Simulation summary

1. a-In–Ga–Zn–O with cation ratio In:Ga:Zn = 3:2:1, O atom (bonded to 2 In and 1 Ga; 3.22 Å from the defect) at interstitial H (charge -1; as H on metal; nearest metals In at 1.8 Å, In at 2.2 Å, Ga at 3.0 Å, Zn at 3.6 Å and In at 3.7 Å): r2SCAN (remark: such values missed their lab check; a learned potential made the glass; usually not the lowest form at this charge; includes a lasting rearrangement of the glass) ¹⁷O quadrupole coupling constant (C_Q) 5.24 MHz, quadrupolar asymmetry 0.20
2. α-AlF3(01-12) (CN = 5 site), ligand transfer F* + NbCl5 → Cl* + NbFCl4, which hands Cl to a top Al atom (originally bonded to 5 F), cell area 1.92 nm²: HSE06-D3(BJ)//r²SCAN+rVV10 (remark: not checked against measurements) relative energy of the most stable bound configuration found, referenced to the separated reactants -1.97 eV
3. ordered Ga0.25Al0.75P (#215), Ca replacing Ga, ordered alloy, elemental reference states for all atomic chemical potentials: rev-vdW-DF2 with HSE06 band edges (remark: not converged with the cell's size; not checked against measurements) formation energy ΔEf with the Fermi level at the center of the bandgap 0.54 eV, favored charge state for the Fermi level at the gap center -1 e
4. hydrogen interstitial (H_i) in a-In-Sn-Zn-O with In:Sn:Zn = 4:1:1, model 5 (150 atoms/cell): HISS + transition-state theory with r²SCAN prefactors (remark: a learned potential made the glass; the activation energy is too high, to judge by measurements on In-Ga-Zn oxides) Ea of defect diffusion in charge state +1, 100–400 °C 1.31 eV, Arrhenius pre-exponential of the diffusivity as log10(D0 in cm²/s), q = +1, T = 100–400 °C -1.1
5. TiC (#225), V impurity, chemical potentials bounded by the elemental phases or spontaneous vacancy formation, competing compounds not considered: PBEsol on r²SCAN geometries (remark: not checked against measurements) equilibrium Ea for interstitial diffusion from the ground-state site, Ti-rich 8.27 eV, equilibrium Ea for interstitial diffusion from the ground-state site, C-rich 8.93 eV
6. ordered Hf0.5Zr0.5O2 (#7), Rh replacing Hf, total magnetic moment 2 μB for q = +1 and 1 μB for q = 0: HSE06 (remark: such values missed their lab check) structural relaxation energy of the q = +1 state from the atomic positions of the q = 0 state 0.92 eV, Huang–Rhys factor on the q = +1 potential energy surface, starting from the q = 0 structure 26, effective vibrational quantum ħΩ at charge +1 along the generalized coordinate Q between charge states +1 and 0 28 meV, structural relaxation energy of the q = 0 state from the atomic positions of the q = +1 state 0.99 eV, Huang–Rhys factor on the q = 0 potential energy surface, starting from the q = +1 structure 29, effective vibrational quantum ħΩ at charge 0 along the generalized coordinate Q between charge states +1 and 0 28 meV
7. ABC-type thermal ALD of W on W(110) (A = W(C6H6)2, B = O2, C = H2), doses: 10 Pa for 2 s then 100 Pa for 10 s then 100 Pa for 10 s, with 5 s purges: a mean-field microkinetic model on rev-vdW-DF2 (worse than guessing on published processes) (remark: this model missed its lab check; the model has no sink for the precursor's carbon, so any that stays limits growth; saturation is unsure, as dense layers rebuild the surface; self-limited growth) net W deposition per ALD cycle at 300 °C 2.1 atoms/nm², net W deposition per ALD cycle at 400 °C 2.0 atoms/nm²
8. adlayer of NH2 on the Al-terminated (10-11) surface of Ni2Al3, A = 1.21 nm²: RPBE//rev-vdW-DF2 (remark: not checked against measurements; the surface itself rearranges) average formation energy per adsorbate at a coverage of 10.8 nm⁻², relative to gas-phase NH3 and H2 -0.47 eV, average formation energy per adsorbate at a coverage of 11.6 nm⁻², relative to gas-phase NH3 and H2 -0.36 eV, average formation energy per adsorbate at a coverage of 13.2 nm⁻², relative to gas-phase NH3 and H2 -0.19 eV
9. monoclinic-phase WO3(001) with no adsorbates, reaction H2 → H* + H* (dissociative adsorption), surface supercell of 1.08 nm²: transition-state theory on RPBE//r²SCAN+rVV10 (remark: r2SCAN+rVV10 missed its lab check on barriers) log10 of the reaction rate per free site in s⁻¹ from the gas at 1 Torr and 100 °C -16.3, log10 of the reaction rate per free site in s⁻¹ from the gas at 1 Torr and 200 °C -12.2, log10 of the reaction rate per free site in s⁻¹ from the gas at 1 Torr and 300 °C -9.6, log10 of the reaction rate per free site in s⁻¹ from the gas at 1 Torr and 400 °C -7.7
10. amorphous InGaZnO4 quenched at 270 K/ps, O atom (bonded to 2 In and 2 Zn; 3.48 Å from the defect) at interstitial H (charge +1; as a hydroxyl; nearest metals Zn at 2.6 Å, In at 2.6 Å, In at 2.7 Å, Zn at 2.9 Å and Ga at 3.2 Å): r2SCAN (remark: not checked against measurements; a learned potential made the glass; includes a lasting rearrangement of the glass; without the cell's charged background, about 0.2 eV higher per unit of positive charge; with the core hole its sign may differ) initial-state ΔBE(O 1s) vs. the O mean in the defect-free film 0.28 eV, initial-state ΔBE(O 1s) vs. the same atom without the defect 0.20 eV
11. GeSe in the amorphous state, reaction Ge-Se + HCl → Ge-Cl + H-Se of one molecule with one Ge-Se bond, for one 2.55 Å Ge–Se bond chosen for its low-energy transition state, attacked Ge coordinated by 2 Se, leaving Se by 2 Ge, Ge–Se–Ge angle 107°: rev-vdW-DF2 on r²SCAN+rVV10 geometries (remark: not checked against measurements; a learned potential made the glass) pre-reactive complex energy relative to the separated reactants (free molecule and empty glass) 0.03 eV
12. ordered Mg0.25Zn0.75Se (#215), Si replacing Se, alloy with an ordered atomic arrangement: r²SCAN with HSE06 band edges (remark: the host's gap may be too narrow) acceptor level (0/-) above Ev 1.35 eV, acceptor level (0/-) below Ec 1.28 eV
13. near-interface Ge dangling bond with three Ge back-bonds at GeO2/Ge(111), 0.9 Å into the Ge from interface 2, total charge 0, reaction: Ge• + H2 → Ge-H + H: r2SCAN (remark: one path at one site in one model; not checked against measurements) reaction energy for infinitely separated reactants and products 1.54 eV
14. bare Pt(111), ordered monolayer of the phosphonic acid C6H2F5O3P (R-PO(OH)2 → RPO3H* + ½ H2, R = pentafluorophenyl): optB88-vdW on rev-vdW-DF2 geometries (remark: this kind of calculation missed its lab check; at one density or more, includes a rearrangement of the surface) packing density with the lowest energy per molecule among 3, 3.75 and 4.28 3.75 molecules/nm²
15. ZrSiO4 in the amorphous state, reaction Zr-O + NH3 → Zr-NH2 + H-O of one molecule with one Zr-O bond, for one 2.24 Å Zr–O linkage taken as typical, its attacked Zr having 6 bonds to O and its outgoing O having 1 to Si and 2 to Zr, at 106° and 129° to the linkage: PBE0-D3(BJ) on r²SCAN+rVV10 geometries (remark: a learned potential made the glass; the attacked bond doesn't fully break) calculated band gap Eg at Γ for the transition structure 6.08 eV, calculated cell bandgap at the Γ point after the reaction 6.16 eV
16. OH-terminated amorphous SiO2 (4.1 OH nm⁻²), band of the O-H stretch of hydrogen-bonded OH bonded to Si (the higher in wavenumber of 2 such; one mode per cell) at the reacting site before the step O-H* + SiMe3(OEt) → O-SiMe2(OEt)* + CH4, simulation cell of 1.5 nm²: PBEsol (remark: one small patch, and a learned potential made the glass) mean internuclear distance r of the bonds taking part in the stretch 0.991 Å
17. (001) SnF4, reaction SnBr* + F* + SiBr4(g) → SnBr2* + SiFBr3(g) at a top Sn atom (originally bonded to 6 F), cell area 1.65 nm²: r²SCAN+rVV10 (remark: not checked against measurements; a state may be metastable) energy change on ligand uptake 0.07 eV
18. wurtzite GaN, pair made of Li replacing Ga and an interstitial F atom, defect charge of -1: r2SCAN (remark: such values missed their lab check) initial-state ΔBE(N 1s) vs. defect-free crystal (single atom at r = 2.0 Å from defect center) -1.69 eV, initial-state N 1s core-level binding-energy shift relative to the perfect crystal, averaged over 2 atoms 2.2 Å from the defect center -1.58 eV, initial-state ΔBE(N 1s) vs. defect-free crystal (single atom at r = 2.3 Å from defect center) 1.73 eV, initial-state ΔBE(N 1s) vs. defect-free crystal (single atom at r = 3.4 Å from defect center) -0.41 eV, initial-state ΔBE(N 1s) vs. defect-free crystal (single atom at r = 3.5 Å from defect center) -0.20 eV
19. pristine Ru(10-10), ordered monolayer of the thiol C12H26S (R-SH → RS* + ½ H2, R = dodecyl), coverage 4.36 molecules nm⁻², 1 per surface cell: rev-vdW-DF2 (remark: this kind of calculation missed its lab check; such tilts were far too large) tail tilt angle θ from the surface normal 40 °
20. amorphous In-Zn-O with In:Zn = 1:3, H atom (neighbours Zn at 1.75 Å (which has 3 O), In at 1.87 Å (3 O); nearest O at 2.41 and 2.55 Å) at an O vacancy holding two H (charge 0; as two H on metals; the missing O was bonded to 3 In and 1 Zn; nearest metals In at 1.7 Å, Zn at 2.3 Å, In at 2.4 Å, In at 2.7 Å and In at 3.6 Å): r2SCAN (remark: such values missed their lab check, which had only other elements; a learned potential made the glass) quadrupolar coupling C_Q(²H) 0.058 MHz, quadrupolar asymmetry 0.30
21. Ru2Al3 (I4/mmm), Sb migration by the vacancy mechanism, on Al's site, paired with a vacancy of Al, rich limits set by the pure elements or spontaneous vacancies, ignoring other compounds: optB86b-vdW on r²SCAN geometries (remark: the same calculation in r2SCAN missed its lab check; an upper bound; diffusion in real samples may be far faster) activation energy for diffusion including vacancy formation in the ruthenium-rich limit 2.76 eV, activation energy for diffusion including vacancy formation in the aluminum-rich limit 3.88 eV
22. pristine Ag(111), ordered monolayer of the amine C4H11N (R-NH2 → RNH2*, R = butyl), coverage 5.56 molecules nm⁻², 2 per surface cell: r²SCAN+rVV10 on rev-vdW-DF2 geometries (remark: not checked against measurements) work function of the bare surface 4.53 eV
23. vacancy-compensated Al-doped Pca2₁ Hf0.75Zr0.25O2, Al on 6.25% of cation sites and vacancies on 1.56% of O sites, cell and ions relaxed to zero stress, single Hf23Zr7Al2O63 SQS cell: r2SCAN (remark: not checked against measurements) K_VRH 197 GPa, G_VRH 92 GPa
24. pristine Ta(110), C atom (in CH3Ga; bonded to 3 H and Ga) of reacted GaMe3 (split into CH3Ga (on Ta) and 2 × CH3 (on Ta)), coverage 0.81 × 10¹⁴ cm⁻²: r²SCAN ΔSCF on r²SCAN+rVV10 geometries (remark: not checked against measurements; other products may be lower; a charge-transfer final state, so the main line may lie higher) work-function-corrected C 1s BE shift (adsorbate-free surface Φ added) relative to C coordinated to 3 H and one Ga in trimethylgallium (TMG) vapor -1.02 eV, final-state (screening) part of the C 1s shift (relative to C bonded to 3 H and Ga in gaseous GaMe3, after adding the adsorbate-free surface's work function) -2.16 eV
25. Ni3Si (#221), Sc replacing Si, chemical potentials bounded by the elemental phases or spontaneous vacancy formation, competing compounds not considered: RPBE on r²SCAN geometries (remark: not checked against measurements) defect formation energy of dissolved Sc, Ni-rich chemical potentials, bulk Sc reference -1.16 eV, defect formation energy of dissolved Sc, Si-rich chemical potentials, bulk Sc reference 0.54 eV
26. the gas-phase protolysis MoCl3F2 + HF → MoCl2F3 + HCl: r²SCAN-D4//ωB97X-D3(BJ) (remark: the same calculation in ωB97M-V missed its lab check on activation energies; the saddle lies below the separated products) activation enthalpy at 298 K relative to the separated reactants on the doublet surface -23.2 kJ/mol
27. amorphous In-Ga-Zn oxide (In:Ga:Zn = 2:1:3), O atom (neighbours In at 2.05 Å (which has 5 O), In at 2.09 Å (6 O), In at 2.11 Å (6 O); 2.95 Å from the defect) at interstitial H (charge -1; as H on metal; nearest metals Zn at 1.7 Å, In at 1.9 Å, Zn at 2.9 Å, Zn at 3.4 Å and Ga at 3.5 Å): HSE06 ΔSCF on r²SCAN geometries (remark: not checked against measurements; a learned potential made the glass; usually not the lowest form at this charge; includes a lasting rearrangement of the glass; without the cell's charged background, about 0.2 eV higher per unit of positive charge) EB(O 1s) − ⟨EB(O 1s, defect-free film)⟩ -0.78 eV
28. sublimation La2(OtBu)2(C5H5)4(s) → La2(OtBu)2(C5H5)4(g), molecular solid in P21/c, primitive cell of 2 formula units, assumed to pack like the corresponding erbium compound: PBE0-D4//rev-vdW-DF2 (remark: the same calculation in rev-vdW-DF2 missed its lab check on differences between like compounds) static sublimation energy without vibrational contributions 148.1 kJ/mol, enthalpy of sublimation at 298 K 143.3 kJ/mol, van der Waals (D4) contribution to the static-lattice sublimation energy 158.2 kJ/mol
29. Aurivillius-phase SrBi2Ta2O9 (#36), interstitial N atom, chemical potentials referenced to the elemental phases: rev-vdW-DF2 with HSE06 band edges (remark: a lower state may be missing; not checked against measurements) formation energy ΔEf with the Fermi level at the center of the bandgap 2.53 eV, favored charge state for the Fermi level at the gap center 3 e
30. Zn2SnO4 (P4122) with 12.5% Zr substitution for Sn (1.5×10²¹ cm⁻³), periodic array of neutral dopants, at the undoped r2SCAN lattice, site symmetry 2: r2SCAN (remark: not checked against measurements) average bond length around Zr 2.109 Å, shortest Zr nearest-neighbor distance 2.023 Å, longest first-neighbour distance around the zirconium atom 2.198 Å, off-centre displacement of zirconium 0.09 Å, ⟨dNN⟩ of the replaced atom in the pure host 2.076 Å
31. gaseous SO3, name: sulfur trioxide: binary-encounter-Bethe (BEB) theory on G0W0 levels//ωB97X-D3(BJ) (remark: not checked against measurements) electron energy at which the ionization cross section peaks 100 eV
32. scission of Ti(C6H6)2* into Ti(C6H6)* and C6H6* on Si-terminated TiSi2 (111) in the C54 structure, precovered with 13.2 H atoms per nm², A = 1.82 nm²: harmonic transition-state theory on rev-vdW-DF2 (remark: this method missed its lab check on clean surfaces' barriers; the layer has a lower arrangement that the search missed; the surface itself rearranges; counts from the reactant's rearranged layer; the search may have missed a lower arrangement of the layer; may include a further rebuilding of the surface; any barrier to entering the layer is left out; DFT didn't follow the whole path; the saddle is mainly another motion than the bond's breaking; may be too fast, as any rise to the separated fragments isn't counted) log10 of the unblocked reaction probability per gas-surface encounter at 300 °C (no blocking by the layer) -5.0